First-principles data

Hf2WO7 (P1) | r2SCAN+rVV10 | magnetization M: 0.00 μB/atom
trigonal Hf$_2$O$_6$Pd (P321) | DFT (r2SCAN) | magnetization M: 0.00 μB/atom
Ca2Si (Fm-3m) | r2SCAN+rVV10 | magnetization M: 0.00 μB/atom
monoclinic N$_6$Ta$_3$Ti (P2$_1$/c) | DFT (r2SCAN) | magnetization M: 0.00 μB/atom
orthorhombic CoMg$_2$O$_4$ (Cmmm) | r2SCAN+U | magnetization M: 0.00 μB/atom
MnInO2(BO3) (P3) | r2SCAN+U | magnetization M: 0.00 μB/atom
tetragonal Ba$_2$MoN$_2$ (P4/nmm) | DFT (r2SCAN) | magnetization M: 0.00 μB/atom
cubic MgNiO$_2$ (Fd$\bar{3}$m) | r2SCAN+U | magnetization M: 0.50 μB/atom
triclinic BiNbO$_5$ (P$\bar{1}$) | r2SCAN+rVV10 | magnetization M: 0.03 μB/atom
LiMn2Si (Fm-3m) | DFT (r2SCAN) | magnetization M: 0.00 μB/atom
HgNbSe3 (Cmcm) | r2SCAN+rVV10 | magnetization M: 0.00 μB/atom
tetragonal Al$_{14}$Co$_3$Fe$_4$ (P4/mnc) | DFT (r2SCAN) (remark: the magnetic order is undecided) | magnetization M: 0.44 μB/atom
trigonal BeMnO$_2$ (P3$_1$21) | r2SCAN+U | magnetization M: 0.00 μB/atom
ZrO2 (P42/nmc) | hybrid DFT (HSE06) | magnetization M: 0.00 μB/atom
monoclinic NbO$_5$Ru (P2$_1$/c) | r2SCAN+rVV10 | magnetization M: 0.00 μB/atom
FeRu5Al4 (P4/mmm) | DFT (r2SCAN) | magnetization M: 0.00 μB/atom
La2Th2Pu (R-3m) | r2SCAN+rVV10 | magnetization M: 1.34 μB/atom
orthorhombic Co$_2$MnSi (Cmcm) | DFT (r2SCAN) | magnetization M: 1.25 μB/atom; vs lab value: Co2MnSi (phase not stated): saturation moment per atom 1.25 μB (low temperature compared to Tc, SQUID magnetometry)
monoclinic Al$_2$Co (P2$_1$/c) | DFT (r2SCAN) (remark: the magnetic order is undecided) | magnetization M: 0.08 μB/atom
Co3NiSn2 (P-3) | DFT (r2SCAN) (remark: the magnetic order is undecided) | magnetization M: 0.92 μB/atom
rhombohedral FeY (R$\bar{3}$m) | DFT (r2SCAN) | magnetization M: 0.83 μB/atom
monoclinic Ag$_2$MoPd (P2/m) | DFT (r2SCAN) | magnetization M: 0.00 μB/atom
La8Ti5ReO24 (R-3) | r2SCAN+U | magnetization M: 0.00 μB/atom
hexagonal HgNiSe$_2$ (P6$_3$/m) | r2SCAN+rVV10 | magnetization M: 0.00 μB/atom
pilsenite (Bi$_4$Te$_3$) (R$\bar{3}$m) | r2SCAN+rVV10 | magnetization M: 0.00 μB/atom
rhombohedral BaP$_2$Ti (R$\bar{3}$m) | DFT (r2SCAN) | magnetization M: 0.00 μB/atom
rhombohedral Se$_6$Si$_2$SnTi (R3) | r2SCANh | magnetization M: 0.00 μB/atom
LaGaWO6 (Pmmn) | DFT (r2SCAN) | magnetization M: 0.00 μB/atom
monoclinic Hf$_4$LaMo$_2$ (C2/m) | DFT (r2SCAN) | magnetization M: 0.00 μB/atom
hexagonal C$_2$MoN$_3$Ti$_4$ (P6$_3$/mmc) | DFT (r2SCAN) | magnetization M: 0.00 μB/atom
monoclinic F$_2$MoO (C2) | r2SCAN+U | magnetization M: 0.33 μB/atom
YbCuO2 (P4/mmm) | DFT (r2SCAN) (remark: the magnetic order is undecided) | magnetization M: 0.12 μB/atom